Simulation summary

Calculations on substitutional N at the S site in a freestanding 2H-MoS2 monolayer under a compressive biaxial strain of 2% with HSE (remark: not checked against measurements) yield a formation energy in the neutral charge state with gas-phase N2 and α-S as references of 2.12 eV.